Computed values

Bi2Te3, sheet, -1% biaxial strain in its plane by DFT-PBE -> electron affinity χ 4.4 eV
HfZrSeS<sub>3</sub>O<sub>2</sub>, atomically thin sheet by DFT-PBE (remark: doubtful) -> electron affinity χ 4.0 eV
Hf<sub>2</sub>SnS<sub>3</sub>Se<sub>3</sub>, atomically thin sheet, ε<sub>biax</sub> = +3% in plane by DFT-PBE -> electron affinity χ 5.6 eV
SnCrTe<sub>3</sub>, atomically thin sheet by DFT-PBEsol -> electron affinity χ 4.7 eV
Sc<sub>2</sub>Ge<sub>2</sub>Se<sub>5</sub>, atomically thin sheet by DFT-PBE -> electron affinity χ 4.9 eV
tungsten disulfide (WS<sub>2</sub>), atomically thin sheet, uniaxially strained by +1% along a shortest lattice vector by DFT-PBE -> electron affinity χ 3.9 eV
InAsSTe<sub>2</sub>, atomically thin sheet, keeping the InSbSTe<sub>2</sub> lattice by PW91 (remark: doubtful) -> electron affinity χ 5.7 eV
germanium monosulfide (GeS), atomically thin sheet by HSEsol -> electron affinity χ 3.2 eV